Computed values

## MgMnGaO$_4$ (space group P4$_1$22)
r2SCAN+U results
Mn 3d PDOS per atom integrated over occupied states: 4.9
centroid of the occupied Mn 3d PDOS (E$_{VBM}$ = 0): -3.70 eV
Ga 4s PDOS per atom integrated over occupied states: 0.5
centroid of the occupied Ga 4s PDOS (E$_{VBM}$ = 0): -6.55 eV
Ga 4p PDOS per atom integrated over occupied states: 0.7
centroid of the occupied Ga 4p PDOS (E$_{VBM}$ = 0): -4.79 eV

## KTlNpCl6 (space group P-31c)
r2SCAN+U results
Np magnetic moment: 2.88 Bohr magnetons

## CaY$_5$Ru$_4$ (space group P4/mmm)
r2SCAN results
interband contribution to ε$_2$ at 0.5 eV: 70
interband contribution to ε$_2$ at 0.75 eV: 34
interband contribution to ε$_2$ at 1 eV: 21
interband contribution to ε$_2$ at 1.25 eV: 18
interband contribution to ε$_2$ at 1.5 eV: 14
interband contribution to ε$_2$ at 2 eV: 12

## SrZrV$_2$O$_8$ (space group C2/m)
r2SCAN results
second-order elastic constant C$_{44}$: 45.8 GPa
second-order elastic constant C$_{55}$: 29.8 GPa
second-order elastic constant C$_{66}$: 26.1 GPa
second-order elastic constant C$_{15}$: -20.4 GPa
second-order elastic constant C$_{25}$: -11.4 GPa
second-order elastic constant C$_{35}$: -2.8 GPa

## SrUN2 (space group R-3m)
r2SCAN results
magnetization M: 0.0 Bohr magnetons per atom

## MnZrTaO$_6$ (space group P4$_2$nm)
r2SCAN+U results
theoretical density: 6.63 g/cm3

## MnAu (space group P4/mmm)
r2SCAN results
Mn 3d PDOS per atom integrated over occupied states: 5.5
manganese 3d band centre (filled states only, Fermi level at zero): -3.55 eV
Au 5d PDOS per atom integrated over occupied states: 9.7
gold 5d band centre (filled states only, Fermi level at zero): -5.20 eV

## La4Ni (space group I4/m)
r2SCAN results
⟨V$_{Bader}$⟩(La): 33.2 Å³
⟨V$_{Bader}$⟩(Ni): 26.3 Å³

## Au4Zn8Ga (space group Pmm2)
r2SCAN results
interband contribution to ε$_2$ at 3 eV: 12
interband contribution to ε$_2$ at 5 eV: 4.1

## IrSe$_2$F (space group C2/m)
r2SCAN results
bulk modulus K: 79 GPa

## lanthanum calcium borate (space group C2)
HSE06 results
calculated minimum direct band gap: 7.62 eV
calculated band gap including spin-orbit coupling: 7.53 eV
measured: band gap = 8.3 eV

## W$_2$Co$_3$Rh$_3$ (space group P-6m2)
r2SCAN results
Rh-projected spin moment magnitude from a calculation with spin-orbit coupling: 0.14 Bohr magnetons

## Sr$_8$BiSb$_5$ (space group I-4)
r2SCAN+rVV10 results
Bi 6s PDOS per atom integrated over occupied states: 1.8
bismuth 6s band centre (filled states only, Fermi level at zero): -9.74 eV
Bi 6p PDOS per atom integrated over occupied states: 4.7
bismuth 6p band centre (filled states only, Fermi level at zero): -1.00 eV
Sb 5s PDOS per atom integrated over occupied states: 1.8
antimony 5s band centre (filled states only, Fermi level at zero): -7.96 eV

## Ba$_3$Au$_4$Ga$_2$ (space group C2/m)
r2SCAN results
C$_{abs}$/V of a small sphere in water (400–700 nm): 36 μm²/μm³
C$_{abs}$/V of a small sphere in water (700–1350 nm): 7.5 μm²/μm³

## Ca$_6$PdBi$_2$ (space group P-62m)
r2SCAN+rVV10 results
net spin moment μ$_S$ from a spin-orbit calculation: 0.53 μB per formula unit

## Na$_2$PaPuSe$_4$ (space group P2/m)
r2SCAN+rVV10 results
D(E$_F$) with spin-orbit interaction: 0.40 per eV per atom